First-principles data

a collision-limit estimate on CCSD(T)//PBE0-D3(BJ) gives the gas-phase reaction SnMe3Br → SnMe2Br + Me (remark: not checked against measurements) a maximum possible log10 k∞ at 200 °C, k∞ in s⁻¹ of -13.3, a maximum possible log10 k∞ at 300 °C, k∞ in s⁻¹ of -7.7 and a maximum possible log10 k∞ at 400 °C, k∞ in s⁻¹ of -3.8.
a collision-limit estimate on PBE0-D3(BJ) gives the gas-phase reaction SnMe3(NMe2) → SnMe3 + NMe2 (remark: not checked against measurements) a maximum possible log10 k∞ at 200 °C, k∞ in s⁻¹ of -8.4, a maximum possible log10 k∞ at 300 °C, k∞ in s⁻¹ of -3.6 and a maximum possible log10 k∞ at 400 °C, k∞ in s⁻¹ of -0.2.
a collision-limit estimate on CCSD(T)//PBE0-D3(BJ) predicts that the gas-phase reaction In(OH)3 → In(OH)2 + OH (remark: not checked against measurements) has a maximum possible log10 k∞ at 200 °C, k∞ in s⁻¹ of -20.5, a maximum possible log10 k∞ at 300 °C, k∞ in s⁻¹ of -13.8 and a maximum possible log10 k∞ at 400 °C, k∞ in s⁻¹ of -9.1.
a collision-limit estimate on ωB97M-V//PBE0-D3(BJ) predicts that the gas-phase reaction FeCpH(CO)2 → FeH(CO)2 + Cp (remark: not checked against measurements; unsure, as CCSD(T) disagrees; a ground state's spin is unsure) has a maximum possible log10 k∞ at 200 °C, k∞ in s⁻¹ of -20.3, a maximum possible log10 k∞ at 300 °C, k∞ in s⁻¹ of -12.8 and a maximum possible log10 k∞ at 400 °C, k∞ in s⁻¹ of -7.4.
a collision-limit estimate on r2SCAN-D4//PBE0-D3(BJ) predicts that the gas-phase reaction [GeEt2]2 → 2 GeEt2 (remark: not checked against measurements) has a maximum possible log10 k∞ at 200 °C, k∞ in s⁻¹ of -0.6, a maximum possible log10 k∞ at 300 °C, k∞ in s⁻¹ of 3.0 and a maximum possible log10 k∞ at 400 °C, k∞ in s⁻¹ of 5.5.
a collision-limit estimate on r2SCAN-D4//PBE0-D3(BJ) gives the gas-phase reaction SiH3(iPr) → SiH3 + iPr (remark: not checked against measurements) a maximum possible log10 k∞ at 200 °C, k∞ in s⁻¹ of -14.3, a maximum possible log10 k∞ at 300 °C, k∞ in s⁻¹ of -8.5 and a maximum possible log10 k∞ at 400 °C, k∞ in s⁻¹ of -4.4.
a collision-limit estimate on PBE0-D3(BJ) gives the gas-phase reaction ZnMeCl → ZnCl + Me (remark: not checked against measurements) a maximum possible log10 k∞ at 200 °C, k∞ in s⁻¹ of -15.7, a maximum possible log10 k∞ at 300 °C, k∞ in s⁻¹ of -9.8 and a maximum possible log10 k∞ at 400 °C, k∞ in s⁻¹ of -5.7.
a collision-limit estimate on CCSD(T)//PBE0-D3(BJ) gives the gas-phase reaction Zn(GeH3)Cl → ZnCl + GeH3 (remark: not checked against measurements) a maximum possible log10 k∞ at 200 °C, k∞ in s⁻¹ of -15.2, a maximum possible log10 k∞ at 300 °C, k∞ in s⁻¹ of -9.5 and a maximum possible log10 k∞ at 400 °C, k∞ in s⁻¹ of -5.4.
a collision-limit estimate on ωB97M-V//PBE0-D3(BJ) predicts that the gas-phase reaction GeH3(NMe2) → GeH3 + NMe2 (remark: not checked against measurements) has a maximum possible log10 k∞ at 200 °C, k∞ in s⁻¹ of -13.4, a maximum possible log10 k∞ at 300 °C, k∞ in s⁻¹ of -7.9 and a maximum possible log10 k∞ at 400 °C, k∞ in s⁻¹ of -4.0.
a collision-limit estimate on ωB97M-V//PBE0-D3(BJ) gives the gas-phase reaction MgCl(NEt2) → MgCl + NEt2 (remark: not checked against measurements) a maximum possible log10 k∞ at 200 °C, k∞ in s⁻¹ of -14.5, a maximum possible log10 k∞ at 300 °C, k∞ in s⁻¹ of -8.7 and a maximum possible log10 k∞ at 400 °C, k∞ in s⁻¹ of -4.7.
a collision-limit estimate on ωB97M-V//PBE0-D3(BJ) gives the gas-phase reaction HfCp(OEt)3 → HfCp(OEt)2 + OEt (remark: not checked against measurements) a maximum possible log10 k∞ at 200 °C, k∞ in s⁻¹ of -31.2, a maximum possible log10 k∞ at 300 °C, k∞ in s⁻¹ of -22.1 and a maximum possible log10 k∞ at 400 °C, k∞ in s⁻¹ of -15.8.
a collision-limit estimate on PBE0-D3(BJ) predicts that the gas-phase reaction SnMe(OH)3 → SnMe(OH)2 + OH (remark: not checked against measurements) has a maximum possible log10 k∞ at 200 °C, k∞ in s⁻¹ of -22.5, a maximum possible log10 k∞ at 300 °C, k∞ in s⁻¹ of -15.4 and a maximum possible log10 k∞ at 400 °C, k∞ in s⁻¹ of -10.4.
a collision-limit estimate on ωB97M(2)//PBE0-D3(BJ) predicts that the gas-phase reaction Ir(MeCp)(cod) → Ir(cod) + MeCp (cod: 1,5-cyclooctadiene) (remark: not checked against measurements; far from the other functionals) has a maximum possible log10 k∞ at 200 °C, k∞ in s⁻¹ of -35.4, a maximum possible log10 k∞ at 300 °C, k∞ in s⁻¹ of -25.5 and a maximum possible log10 k∞ at 400 °C, k∞ in s⁻¹ of -18.6.
a collision-limit estimate on ωB97M(2)//PBE0-D3(BJ) predicts that the gas-phase reaction Fe(iPr-fmd)3 → Fe(iPr-fmd)2 + iPr-fmd (iPr-fmd: N,N'-diisopropylformamidinato) (remark: not checked against measurements; a ground state's spin is unsure) has a maximum possible log10 k∞ at 200 °C, k∞ in s⁻¹ of 1.8, a maximum possible log10 k∞ at 300 °C, k∞ in s⁻¹ of 5.4 and a maximum possible log10 k∞ at 400 °C, k∞ in s⁻¹ of 7.8.
a collision-limit estimate on ωB97M-V//PBE0-D3(BJ) gives the gas-phase reaction AsCl2(NHtBu) → AsCl2 + NHtBu (remark: not checked against measurements) a maximum possible log10 k∞ at 200 °C, k∞ in s⁻¹ of -10.2, a maximum possible log10 k∞ at 300 °C, k∞ in s⁻¹ of -5.0 and a maximum possible log10 k∞ at 400 °C, k∞ in s⁻¹ of -1.3.
a collision-limit estimate on ωB97M-V//PBE0-D3(BJ) predicts that the gas-phase reaction InCl2(hfac) → InCl2 + hfac (hfac: hexafluoroacetylacetonato) (remark: not checked against measurements) has a maximum possible log10 k∞ at 200 °C, k∞ in s⁻¹ of -19.6, a maximum possible log10 k∞ at 300 °C, k∞ in s⁻¹ of -12.5 and a maximum possible log10 k∞ at 400 °C, k∞ in s⁻¹ of -7.5.
a collision-limit estimate on ωB97M-V//PBE0-D3(BJ) predicts that the gas-phase reaction Ni(triaz)2 → Ni(triaz) + triaz (triaz: 1,3-diisopropyltriazenido) (remark: not checked against measurements; a ground state's spin is unsure) has a maximum possible log10 k∞ at 200 °C, k∞ in s⁻¹ of -14.5, a maximum possible log10 k∞ at 300 °C, k∞ in s⁻¹ of -8.1 and a maximum possible log10 k∞ at 400 °C, k∞ in s⁻¹ of -3.6.
a collision-limit estimate on ωB97M-V//PBE0-D3(BJ) predicts that the gas-phase reaction AlMe2(SH) → AlMe2 + SH (remark: not checked against measurements) has a maximum possible log10 k∞ at 200 °C, k∞ in s⁻¹ of -28.8, a maximum possible log10 k∞ at 300 °C, k∞ in s⁻¹ of -20.7 and a maximum possible log10 k∞ at 400 °C, k∞ in s⁻¹ of -15.1.
a collision-limit estimate on ωB97M(2)//PBE0-D3(BJ) predicts that the gas-phase reaction Cu(hfac)(SMe2) → Cu(hfac) + Me2S (hfac: hexafluoroacetylacetonato) (remark: not checked against measurements) has a maximum possible log10 k∞ at 200 °C, k∞ in s⁻¹ of 0.6, a maximum possible log10 k∞ at 300 °C, k∞ in s⁻¹ of 3.7 and a maximum possible log10 k∞ at 400 °C, k∞ in s⁻¹ of 5.8.
a collision-limit estimate on r2SCAN-D4//PBE0-D3(BJ) predicts that the gas-phase reaction Zn(iPr-amd)2 → Zn(iPr-amd) + iPr-amd (iPr-amd: N,N'-diisopropylacetamidinato) (remark: not checked against measurements) has a maximum possible log10 k∞ at 200 °C, k∞ in s⁻¹ of -17.9, a maximum possible log10 k∞ at 300 °C, k∞ in s⁻¹ of -11.0 and a maximum possible log10 k∞ at 400 °C, k∞ in s⁻¹ of -6.1.
a collision-limit estimate on PBE0-D3(BJ) gives the gas-phase reaction Co(tfac)2 → Co(tfac) + tfac (tfac: trifluoroacetylacetonato) (remark: not checked against measurements) a maximum possible log10 k∞ at 200 °C, k∞ in s⁻¹ of -28.7, a maximum possible log10 k∞ at 300 °C, k∞ in s⁻¹ of -20.0 and a maximum possible log10 k∞ at 400 °C, k∞ in s⁻¹ of -13.9.
a collision-limit estimate on PBE0-D3(BJ) predicts that the gas-phase reaction BCl2(NHMe) → BCl2 + NHMe (remark: not checked against measurements) has a maximum possible log10 k∞ at 200 °C, k∞ in s⁻¹ of -39.2, a maximum possible log10 k∞ at 300 °C, k∞ in s⁻¹ of -29.0 and a maximum possible log10 k∞ at 400 °C, k∞ in s⁻¹ of -21.9.
a collision-limit estimate on ωB97M-V//PBE0-D3(BJ) predicts that the gas-phase reaction CrO2H2 → CrO2H + H (remark: not checked against measurements) has a maximum possible log10 k∞ at 200 °C, k∞ in s⁻¹ of -5.9, a maximum possible log10 k∞ at 300 °C, k∞ in s⁻¹ of -1.9 and a maximum possible log10 k∞ at 400 °C, k∞ in s⁻¹ of 0.9.
a collision-limit estimate on r2SCAN-D4//PBE0-D3(BJ) predicts that the gas-phase reaction AuMe3(CO) → AuMe3 + CO (remark: not checked against measurements) has a maximum possible log10 k∞ at 200 °C, k∞ in s⁻¹ of 5.4, a maximum possible log10 k∞ at 300 °C, k∞ in s⁻¹ of 7.6 and a maximum possible log10 k∞ at 400 °C, k∞ in s⁻¹ of 9.2.
a collision-limit estimate on ωB97M(2)//PBE0-D3(BJ) gives the gas-phase reaction InHI2 → InHI + I (remark: not checked against measurements) a maximum possible log10 k∞ at 200 °C, k∞ in s⁻¹ of -13.9, a maximum possible log10 k∞ at 300 °C, k∞ in s⁻¹ of -8.6 and a maximum possible log10 k∞ at 400 °C, k∞ in s⁻¹ of -4.8.
a collision-limit estimate on r2SCAN-D4//PBE0-D3(BJ) predicts that the gas-phase reaction CuCl(CO) → CuCl + CO (remark: not checked against measurements) has a maximum possible log10 k∞ at 200 °C, k∞ in s⁻¹ of -6.7, a maximum possible log10 k∞ at 300 °C, k∞ in s⁻¹ of -2.5 and a maximum possible log10 k∞ at 400 °C, k∞ in s⁻¹ of 0.5.
a collision-limit estimate on ωB97M-V//PBE0-D3(BJ) predicts that the gas-phase reaction InCl2(OH) → InCl2 + OH (remark: not checked against measurements) has a maximum possible log10 k∞ at 200 °C, k∞ in s⁻¹ of -20.2, a maximum possible log10 k∞ at 300 °C, k∞ in s⁻¹ of -13.6 and a maximum possible log10 k∞ at 400 °C, k∞ in s⁻¹ of -9.0.
a collision-limit estimate on PBE0-D3(BJ) gives the gas-phase reaction IrCp(CO)(NMe3) → IrCp(NMe3) + CO (remark: not checked against measurements; a species has a lower, rearranged form) a maximum possible log10 k∞ at 200 °C, k∞ in s⁻¹ of -13.3, a maximum possible log10 k∞ at 300 °C, k∞ in s⁻¹ of -7.7 and a maximum possible log10 k∞ at 400 °C, k∞ in s⁻¹ of -3.7.
a collision-limit estimate on ωB97M-V//PBE0-D3(BJ) gives the gas-phase reaction WO2(NH2)2 → WO2(NH2) + NH2 (remark: not checked against measurements) a maximum possible log10 k∞ at 200 °C, k∞ in s⁻¹ of -26.7, a maximum possible log10 k∞ at 300 °C, k∞ in s⁻¹ of -18.8 and a maximum possible log10 k∞ at 400 °C, k∞ in s⁻¹ of -13.3.
a collision-limit estimate on ωB97M(2)//PBE0-D3(BJ) predicts that the gas-phase reaction TiCp2(OiPr)2 → TiCp2(OiPr) + OiPr (remark: not checked against measurements) has a maximum possible log10 k∞ at 200 °C, k∞ in s⁻¹ of -12.0, a maximum possible log10 k∞ at 300 °C, k∞ in s⁻¹ of -6.3 and a maximum possible log10 k∞ at 400 °C, k∞ in s⁻¹ of -2.3.
a collision-limit estimate on PBE0-D3(BJ) gives the gas-phase reaction W(SiMe3)F5 → WF5 + SiMe3 (remark: not checked against measurements) a maximum possible log10 k∞ at 200 °C, k∞ in s⁻¹ of -0.3, a maximum possible log10 k∞ at 300 °C, k∞ in s⁻¹ of 3.2 and a maximum possible log10 k∞ at 400 °C, k∞ in s⁻¹ of 5.7.
a collision-limit estimate on r2SCAN-D4//PBE0-D3(BJ) gives the gas-phase reaction W(nPr)Cl5 → WCl5 + nPr (remark: not checked against measurements; spin-orbit coupling is treated only roughly; at the collision or kT/h limit) a maximum possible log10 k∞ at 400 °C, k∞ in s⁻¹ of 13.1.